{"compound": "SrLaCuGaO5", "space_group": "Cc, #9", "method": "r²SCAN+U", "quadrupole coupling size (La) [MHz]": 56.8, "highest NQR line (La) [MHz]": 12.0, "field gradient Vzz (Cu) [×10²¹ V/m²]": -11.6, "field gradient's asymmetry (Cu)": 0.11, "quadrupole coupling size (Cu) [MHz]": 62.0, "highest NQR line (Cu) [MHz]": 31.0}
{"compound": "LaYSc2S4", "space_group": "P2/m, #10", "method": "r2SCAN", "nearest neighbours (Sc–S) [Å]": 2.60, "nearest neighbours (Y–S) [Å]": 2.80, "nearest neighbours (La–S) [Å]": 2.87}
{"compound": "Ti2VCuN", "space_group": "P4/mmm", "method": "r2SCAN", "electrons per atom (filled shells, Ti 3d)": 2.8, "band centre from the Fermi level (filled shells, Ti 3d) [eV]": -2.04, "electrons per atom (filled shells, V 3d)": 3.8, "band centre from the Fermi level (filled shells, V 3d) [eV]": -1.80, "electrons per atom (filled shells, Cu 3d)": 9.6, "band centre from the Fermi level (filled shells, Cu 3d) [eV]": -3.18}
{"compound": "CeGdAl2O6", "space_group": "Imm2, #44", "method": "r²SCAN+U shifted to the HSE06 gap", "onset of direct absorption at 1 per μm [eV]": 3.69, "calculated onset above band gap [eV]": 0.36, "onset of direct absorption at 10 per μm [eV]": 6.50, "direct absorption at 589 nm [per μm]": 0.00, "efficiency of an ideal solar cell 0.5 μm thick by direct absorption [%]": 0.4}
{"compound": "AuSi2As4", "space_group": "I-42m, #121", "method": "r2SCAN", "electrons per atom (filled shells, Au 5d)": 9.7, "band centre from the Fermi level (filled shells, Au 5d) [eV]": -4.26, "electrons per atom (filled shells, Si 3p)": 2.5, "electrons per atom (filled shells, As 4s)": 1.7, "band centre from the Fermi level (filled shells, As 4s) [eV]": -11.07, "electrons per atom (filled shells, As 4p)": 3.4}
{"compound": "CrMn2GeN", "space_group": "P-4m2, #115", "method": "r²SCAN+SOC", "magnetic anisotropy constant [MJ/m³]": -0.21, "magnetic anisotropy energy [meV per magnetic atom]": -0.028}
{"compound": "Hf4IrAs", "space_group": "P4/mcc, #124", "method": "r2SCAN", "plasma frequency [eV]": 2.79, "rms Fermi velocity [×10⁵ m/s]": 2.83, "resistivity times mean free path [×10⁻¹⁶ Ω m²]": 21.3, "lowest plasma frequency [eV]": 2.10, "highest plasma frequency [eV]": 3.80, "resistivity times mean free path along best axis [×10⁻¹⁶ Ω m²]": 14.1}
{"compound": "TlIO2Cl2", "space_group": "Cmcm, #63", "method": "r²SCAN+rVV10", "energy above hull [meV/atom]": 117, "cohesive energy [eV/atom]": 2.57, "density [g/cm³]": 4.76, "formation energy with spin-orbit coupling [eV/atom]": -0.509}
{"compound": "CaMnSiO4", "space_group": "Pnma", "method": "HSE06", "sizes of the largest moments within atomic spheres (Mn) [μB]": 4.27}
{"compound": "Ag2ZnBr4", "space_group": "I-42m, #121", "method": "r²SCAN+rVV10 shifted to the HSE06 gap", "refractive index at long wavelengths": 1.92, "electronic permittivity": 3.70, "refractive index at 589 nm": 1.98, "birefringence at long wavelengths": 0.015, "birefringence at 589 nm": 0.016, "Abbe number": 22}
{"compound": "C18H18SiSn", "space_group": "P-1, #2", "method": "r²SCAN+rVV10", "electron mass (at 5° from [111]) [m_e]": 2.1, "electron mass (at 23° from [11−1]) [m_e]": 3.7, "electron mass (at 13° from [1−10]) [m_e]": 3.9}
{"compound": "KTlReBr6", "space_group": "P-31c, #163", "method": "HSE06", "calculated least direct gap [eV]": 2.74}
{"compound": "Fe2IrGe", "space_group": "F-43m, #216", "method": "r2SCAN", "colour CIELAB (L*)": 82, "colour CIELAB (a*)": -3, "colour CIELAB (b*)": 17, "colour CIELAB (C*)": 18}
{"compound": "Au3Sn2Sb", "space_group": "C2/c", "method": "HSE06", "calculated band gap [eV]": 0.0}
{"compound": "BaAg2S2", "space_group": "Pnma, #62", "method": "r²SCAN+SOC", "valence spin splitting [meV]": 0.00, "valence spin splitting coefficient α [eV Å]": 0.00, "conduction spin splitting [meV]": 0.00, "conduction spin splitting coefficient α [eV Å]": 0.00}
{"compound": "CdSb2S3Br2", "space_group": "C2/m", "method": "r²SCAN+rVV10", "band centre from the valence band top (filled shells, S 3p) [eV]": -2.47, "electrons per atom (filled shells, Br 4p)": 5.6, "band centre from the valence band top (filled shells, Br 4p) [eV]": -2.28}
{"compound": "NaLiSi2O5·2H2O", "space_group": "C2/c", "method": "HSE06", "calculated band gap [eV]": 6.9}
{"compound": "Y2Pd2O5", "space_group": "P42/m, #84", "method": "r2SCAN", "elastic constant (C16) [GPa]": 43.0}
{"compound": "LiMnO4·3H2O", "space_group": "P63mc", "method": "r²SCAN+rVV10 shifted to the HSE06 gap", "refractive index at 589 nm (across c)": 2.09, "refractive index at 589 nm (along c)": 2.06}
{"compound": "RbLi2SnF8", "space_group": "P-1", "method": "r2SCAN", "electron density of states mass [m_e]": 8.9, "effective density of conduction states at 300 K [per cm³]": 6.7e+20, "distance to the next conduction band of its spin [eV]": 3.46, "distance to the conduction bottom of the other spin [eV]": 3.51, "hole mass [m_e]": 18, "hole density of states mass [m_e]": 10}
{"compound": "CuMg3O4", "space_group": "Pm-3m, #221", "method": "HSE06", "electron density of states mass [m_e]": 1.3, "effective density of conduction states at 300 K [per cm³]": 3.8e+19, "hole mass [m_e]": 0.76, "hole density of states mass [m_e]": 1.9, "effective density of valence states at 300 K [per cm³]": 6.5e+19}
{"compound": "RbAgBeBr4", "space_group": "P21/m", "method": "r²SCAN+rVV10", "electron effective mass [electron masses]": 0.38}
{"compound": "TaRu2", "space_group": "Cmmm, #65", "method": "r2SCAN", "formation energy [eV per atom]": -0.3}
{"compound": "Hf3TiN", "space_group": "C2/m, #12", "method": "r2SCAN", "reflectance (450 nm) [%]": 51, "reflectance (550 nm) [%]": 52, "reflectance (633 nm) [%]": 51, "reflectance (650 nm) [%]": 51}